Task: estimate the DFT (LDA) result for Mg3Pd3P4 in P-43m.
Answer: mean atomic volume 18.2 Å^3/atom

Task: estimate the rVV10 result for C2H7N3Se2 in P-1, #2.
Answer: computed smallest direct gap 0.971 eV

Q: What does MS-B86bl give for ScTaCoSi2 in C2/m, #12 (under biaxial strain of +1% in the (010) plane)?
A: The N(E) within ~0.2 eV of EF is 0.645 states/eV per atom.

Task: estimate the mTASK result for SrMg5P4 in P-3m1, #164 (sheared by +0.75% between the [11-20] and [0001] axes).
Answer: computed smallest direct gap 3.365 eV

Task: estimate the hybrid DFT (HSE06) result for Fe6PtPd in Cm.
Answer: total magnetic moment per atom 2.40 μ_B/atom

Task: estimate the SevenNet-0 (machine-learned potential) result for Ag2InBr5 in Cmcm (remark: doubtful: it relaxed to a cell whose proportions differ from the given one's by over 8%).
Answer: enthalpy of formation -0.68 eV per atom

Task: estimate the r²SCAN+D3(BJ) result for Zr2VS4Se2 in P3m1, #156.
Answer: mean atomic volume 22.5 Å^3/atom

Task: estimate the DFT (LDA) result for In8Bi2AsP3 in Pm.
Answer: mean atomic volume 23.9 Å^3/atom

Task: estimate the DFT (r2SCAN) result for Ta4Cr3C7 in R3, #146 (moments aligned in the same direction).
Answer: total magnetic moment per atom 0.53 μ_B/atom

Q: What does HSE12s give for Mo7Ni in P2/m?
A: The computed bandgap energy is 0.00 eV.

Q: What does DFT (PBEsol) give for Au4B in R-3m, #166?
A: The mean atomic volume is 16.0 Å^3/atom.

Task: estimate the DFT (r2SCAN) result for NaAg2VS3Se in Cm, #8 (remark: without LO-TO splitting).
Answer: ω_max(Γ) 436 cm-1

Task: estimate the DFT (PBEsol) result for Rb2PbTe2 in Ibam, #72 (under biaxial strain of +1.5% in the (001) plane).
Answer: hole effective mass (harmonic mean over directions) 1.692 mₑ, total energy per atom referenced to zero strain 1.652 meV atom⁻¹ and average in-plane normal stress (+ tensile, − compressive) 0.388 GPa

Task: estimate the hybrid DFT (HSE06) result for PbHg2S3 in P3m1, #156 (same cell size and shape as PbCd2S3) (remark: doubtful).
Answer: hole effective mass (harmonic mean over directions) 0.696 mₑ

Task: estimate the DFT (PBEsol) result for AlAsS4 in I-4, #82.
Answer: enthalpy of formation -0.42 eV per atom

Task: estimate the r²SCAN+rVV10 result for SnZnSSe in P3m1, #156 (under biaxial strain of +2% in the (0001) plane).
Answer: strain along the (0001) plane normal -1.545 %